Simulation summary

We ran PBEsol ΔSCF on r²SCAN+rVV10 geometries on a surface Hf atom (bonded to 6 O, and to Cl of the adsorbate; 1.3 Å below the adsorbate-free surface's top heavy atom; one of 4 alike) beside the adsorbed product of the step ZrCl4 → ZrCl3* + Cl* on HfO2(-111) (monoclinic, clean surface) (at a coverage of 0.76/nm²) (remark: its lab check passed, but had no case like this; the product may have lower forms; less sure for a transition metal in a compound) and found that its core-level Hf 4f7/2 binding-energy shift (relative to the substrate's own line) is 0.15 eV.